tetragonal ZnPbSe₂ in P4/mmm, no. 123
functional: r2SCAN+SOC
V/N: 24 Å3/atom